{"compound": "(100)-oriented NiCs2Br5 surface", "space_group": "I4mm, tetragonal", "system": "18.8-Å-thick slab", "method": "vdW-DF-C09", "max. atomic spin moment ms [Bohr magnetons]": 0.674}
{"compound": "VSb3Se8", "space_group": "R-3m", "system": "sheet, 1 layer", "method": "v2-sregTM", "work function φ [eV]": 5.55}